DFT results

r²SCAN+D3(BJ) predicts that a Ba substitutional on Sr (BaSr) in SnAu₄Sr (No. 216) (1 in every 4 substituted) (remark: doubtful: it includes the strain energy of another functional's geometry) has a substitution energy E_sub of 0.27 eV.